Formula	Symmetry	System	Theory	Remark	Result
gas-phase reaction Ta(iBu)F4 → TaHF4 + Me2C=CH2	-	-	CCSD(T)//PBE0-D3(BJ)	not checked against measurements; the saddle lies below the separated products	enthalpy of activation, ΔH‡, at T = 298 K for one step 115.5 kJ mol⁻¹
Mo5Si3 (pentamolybdenum trisilicide)	#140	(100) facet, outer planes as cut: Mo2/Mo2/Si2/Mo2 at depths of 0.0/0.5/1.0/1.9 Å, axes: 9.7 × 9.7 × 4.9 Å	rev-vdW-DF2	not checked against measurements	surface energy γ (at mid-range chemical potentials) 3.33 J/m²; surface energy γ (Si-poor limit) 3.30 J/m²; surface energy γ (Si-rich limit) 3.37 J/m²